Compound & Space group & Theory & Remark & Result \\
\hline
R-3m NaN3(11-20) on I-42d CuGaS2(101), fit 2 & - & r2SCAN+rVV10 with HSE06 band edges & - & valence offset (film less substrate) -1.17 eV; conduction offset (film less substrate) 1.88 eV \\
Imma NiFe2O4(100) [spinel (110)] on F-43m GaAs(110) & - & r2SCAN+rVV10 with HSE06 band edges & - & valence offset (film less substrate) -1.51 eV; conduction offset (film less substrate) -0.306 eV \\
monoclinic Ta2O5(111) deposited on rhombohedral Al2O3(01-12) & - & r2SCAN+rVV10 & - & work of separation 1.73 J/m²; shortest distance across 1.81 Å; interface dipole 0.497 eV \\
Fm-3m Pd(100) on I4/mmm Sr2TiO4(001) & - & r2SCAN+rVV10 & this method failed a lab check: work of separation & work of separation 1.33 J/m² \\
interface between TiAl(101) and KCl(110) & - & r2SCAN+rVV10 & - & spacing 2.22 Å \\
BaHf on amorphous HfO2 & - & DFT (r2SCAN) & a learned potential made the glass; this method failed a lab check: effective work function on HfO₂ & effective work function 3.38 eV \\
(102)-oriented BaIrGa6 surface & P4/mmm & DFT (r2SCAN) & - & surface energy 0.9 J/m² \\
hexagonal Mg(10-11) deposited on tetragonal Ti5Si4(100), lattice match 3 & - & r2SCAN+rVV10 & - & work of separation 2.13 J/m²; shortest distance across 2.61 Å; contact potential -0.0156 eV \\
Sc6Os7Al16 & Fm-3m & DFT (r2SCAN) & - & shear modulus 86 GPa; Young's modulus 216 GPa \\
Lu2Ni5B4 & C2/m & DFT (r2SCAN) & the crystal is unstable & energy given off on taking up solid Cu 0.81 eV per Cu atom \\
Mn3N & P6322 & DFT (r2SCAN) & - & volume 12 Å³ per atom \\
film of hexagonal NdGa2(0001) on monoclinic HfZrO4(001) [ferroelectric hafnia (100)] & - & r2SCAN+rVV10 with HSE06 band edges & this method failed a lab check: a barrier's change between two metals on one substrate; 4f levels left out & electron barrier 1.12 eV; hole barrier 4.60 eV \\